Calculated properties

Task: estimate the PBEsol at r²SCAN's lattice result for O on C's site in C (space group Fd-3m) (charge -2, Cs but nearly C2v symmetry).
Answer: ⟨d(O–C)⟩ over 2 C neighbors of the defect O 1.377 Å